We ran PBEsol on yttrium on the lanthanum site (Y_La) in BaLa2ZnS5 in I4/mcm, No. 140 (1 in every 8 substituted) and found that its ΔE_sub is 0.42 eV.
We ran MACE-MPA-0 (machine-learned potential) on silver on the zinc site (Ag_Zn) (6-fold site) in tetragonal Zn2TiO4 (1 in every 8 substituted) and found that its ΔE_sub is 3.21 eV.
When arsenic on the bismuth site (As_Bi) in FeBi2O6 in P42/mnm, No. 136 (1 in every 8 substituted) is calculated with r2SCAN, the ΔE_sub is -0.57 eV.
We ran SCAN on manganese on the niobium site (Mn_Nb) (3-fold site) in Ba5Nb4O15 in P-3m1, No. 164 (1 in every 4 substituted) (remark: doubtful: it includes the strain energy of another functional's geometry) and found that its ΔE_sub is 5.61 eV.